## bare rutile SnO2(110), recoil ejection of O from the surface, O recoil at polar 25° from the outward normal, random open azimuth, O outermost with 2 bonds to surface Sn atoms, 1.29 nm² slab cell, 0 K
r²SCAN results
remark: not checked against measurements; not converged with the k-mesh
frozen-atom removal energy (to take neutral O far away with every atom frozen): 5.53 eV

## gas-phase reaction Hf(CH3O)3Cp + Si(OH)(NH2)3 → Hf(OSi(NH2)3)(CH3O)3 + CpH, second reactant: a molecular model of a silanol on nitride; surface modeled: silicon nitride
ωB97X-D3(BJ) results
remark: the new group bends back onto the metal, which a surface may not allow
reaction entropy at 298 K and 1 bar: -9.9 J/(mol K)

## dissociation of Si2H6* into SiH3SiH2* and H* on the Si-terminated Mo3Si(110) surface precovered with 8.9 Si atoms/nm², simulation cell of 1.35 nm² in the surface plane
r2SCAN+rVV10//rev-vdW-DF2 results
remark: the same calculation in rev-vdW-DF2 missed its lab check on clean surfaces' barriers
activation barrier from the adsorbed reactant: 0.42 eV
reverse activation barrier from the separately adsorbed products: 1.65 eV
energy of the transition state relative to the gas-phase reactant: 0.00 eV

## gaseous WF6(thf), name: hexafluoro(tetrahydrofuran)tungsten
binary-encounter-Bethe (BEB) theory on G0W0 levels//ωB97X-D3(BJ) results
remark: not checked against measurements
total electron-impact ionization cross section at 100 eV: 22.9 Å²
total electron-impact ionization cross section at 200 eV: 20.0 Å²
total electron-impact ionization cross section at 500 eV: 12.8 Å²
total electron-impact ionization cross section at 1000 eV: 8.01 Å²

## antiferrodistortive strontium titanium oxide, Co_Ti, charge -2, spin 3/2, about Ci symmetry, nucleus: Co with 6 O at 2.05 Å, part of the defect and with the most spin
PBEsol on HSE06 geometries results
remark: transition-metal guests' couplings missed their lab check; some of the distortion may be the host's own; the orbital term is left out, and may be large
isotropic ⁵⁹Co hyperfine coupling a: -145 MHz
axial ⁵⁹Co hyperfine coupling b (A∥ = a + 2b): 35.4 MHz

## the reaction W((CH3)3CN)2(N(CH3)2)2* → W((CH3)3CN)(N(CH3)2)2* + (CH3)3CN* on W(110)
RPBE//rev-vdW-DF2 results
remark: this method puts whole depositions too far uphill
reaction energy (each species adsorbed separately): -2.04 eV

## amorphous In-Ga-Zn oxide (In:Ga:Zn = 3:1:1), O atom (neighbours Ga at 1.90 Å (which has 4 O), In at 2.09 Å (5 O), In at 2.22 Å (6 O), In at 2.43 Å (6 O); 2.0 Å from the defect) at an O vacancy (charge +2; the missing O was bonded to 2 In and 1 Ga; nearest metals Ga at 1.7 Å, In at 2.1 Å, In at 2.3 Å, In at 3.2 Å and Ga at 3.3 Å), 1 eV broadening, energy scale calibrated to ZnO's measured peak
LAK with a full core hole on r2SCAN geometries results
remark: not checked against measurements; a learned potential made the glass
peak cross-section of the O K-edge absorption (1st of 2 peaks): 1.21 Mb
peak cross-section of the O K-edge absorption (2nd of 2 peaks): 0.77 Mb

## GeSe in the amorphous state, reaction Ge-Ge + NH3 → Ge-NH2 + H-Ge of one molecule with one Ge-Ge bond, lowest-lying among such bonds considered
PBE0-D3(BJ) on r2SCAN+rVV10 geometries results
remark: the same calculation in r2SCAN+rVV10 missed its lab check on reaction energies; a learned potential made the glass
reaction energy (from the free gas and the empty glass, negative if favourable): 0.29 eV